hcp-Ru STGB (11-22)[1-100] with Ta solute, area per solute atom of 0.95 nm² | r²SCAN (remark: not checked against measurements; the host has moments that may be an artifact) | free-surface segregation energy from a substitutional site in bulk Ru (negative if bound) (solute at its most stable site on either fracture surface) -0.40 eV